Simulation summary

non-crystalline SiO₂ with free OH at an areal density of 1.4 nm⁻², etch step (*O)3SiF + HF(g) + HF(g) → (*O)2SiF2 + *OH + HF(g) (HF breaking the Si-O back bond, with a second HF as the proton's relay), at the Si that starts bonded to F at 1.58, O at 1.63, O at 1.63 and O at 1.65 Å, whose 1.65 Å bond breaks, 1.45 nm² cell by HSE06-D3(BJ)//r2SCAN+rVV10 with a ωB97M-V cluster correction (remark: not checked against measurements; a lower adsorbed state, with the proton already passed, may exist; one patch of a glass that a learned potential made; one site of one small amorphous model; the surface is metastable, as it has a lower form) -> co-adsorption energy of both molecules before reaction (negative if bound) -0.78 eV